Computed values

PBEsol gives MnFe [Cmmm] (remark: doubtful) a volume of 10 Å³/atom.
HSE06+D3(BJ) predicts that SiSTe [R-3m] (-1.5% (0001) biaxial strain) has a calculated band gap of 0.0 eV.